Calculations on the AgAl3 (0 1 0) surface (space group R-3m, No. 166) (film thickness 5.8 Å) with r2SCAN meta-GGA (remark: doubtful: it includes the strain energy of another functional's geometry) yield a γ_surf of 0.96 J/m^2.
With rVV10, we obtain for the CaHfSi2 (0 1 0) surface (space group Amm2, No. 38) (film thickness 4.0 Å) (remark: doubtful: it includes the strain energy of another functional's geometry) a γ_surf of 1.52 J/m^2.
With DFT (PBE), we obtain for the Ni2AsI (11-20) surface (space group P-6m2, No. 187) (film thickness 3.7 Å) a γ_surf of 0.11 J/m^2.
Calculations on the chalcopyrite CdGeAs2 (1 1 0) surface (space group I-42d, No. 122) (film thickness 6.3 Å) with r2SCAN meta-GGA yield a γ_surf of 0.59 J/m^2.
With PBEsol+D3(BJ), we obtain for the wurtzite CdSe (10-10) surface (space group P6_3mc, No. 186) (film thickness 14.9 Å) (remark: doubtful: it includes the strain energy of another functional's geometry) a γ_surf of 0.51 J/m^2.
Calculations on the Mg2Zn (10-10) surface (space group P-62m, No. 189) (film thickness 9.3 Å) with DFT (PBE) yield a γ_surf of 0.68 J/m^2.
Calculations on the (110) surface of BN (space group F-43m) (10.3 Å film) with DFT (PBEsol) (remark: doubtful: it includes the strain energy of another functional's geometry) yield a γ_surf of 3.14 J/m^2.
With PBE+D3, we obtain for the B1 NaCl (1 1 0) surface (film thickness 11.9 Å) a γ_surf of 0.49 J/m^2. As measured, NaCl (Fm-3m) has a surface energy of 0.3 J/m² (single crystal).